First-principles data

With MACE-MPA-0 (machine-learned potential), we obtain for tetragonal Ni<sub>4</sub>Mn<sub>4</sub>Fe in I4/mmm, No. 139 (remark: not the ground state) a bulk modulus of 99 GPa.
Calculations on monoclinic Cd<sub>2</sub>Pb<sub>2</sub>S<sub>3</sub>Te in Cm, No. 8 with PBEsol yield a bulk modulus of 54 GPa.